DFT results

alpha-aluminium fluoride [R3̄c, rhombohedral], C atom occupying an Al lattice site by r2SCAN → distance from the C atom to its nearest neighbour, F (charge -4) 1.58 Å, displacement of the C atom from the lattice site (charge -4) 1.85 Å